First-principles data

With ωB97M-V//r²SCAN+rVV10, we obtain for the etch step (*O)Si(CH3)3 + HF(g) + H2O(g) → (*O)SiF(CH3)2 + CH4(g) + H2O(g) (HF replacing CH3, with H2O as the proton's relay) on trimethylsilylated α-cristobalite SiO2(101) with 2.4 OSiMe3 and 2.4 OH per nm² (lateral cell area of 1.63 nm²) (remark: r2SCAN+rVV10 missed its lab check on barriers; a higher saddle may lie on the way) an activation barrier relative to the adsorbed state of 2.53 eV, a transition-state energy relative to the separated reactants of 1.20 eV and an Ea,rev (from the adsorbed products) of 3.52 eV. Calculations on the reaction S-H* + WF6 → S-WF5* + HF (first ligand exchange) on 2×1-reconstructed Ge(100) with SH and H sharing each dimer and no alternation of the SH side along the row (1.28 nm² slab cell) with r²SCAN+rVV10 (remark: this method missed its lab check on barriers) yield an activation barrier relative to the adsorbed state of 0.90 eV, a transition-state energy relative to the separated reactants of 0.55 eV, an activation energy of the reverse reaction starting from the adsorbed products of 0.49 eV and an overall barrier height, largest energy difference between any state and a later, higher one, counting desorption of 0.90 eV.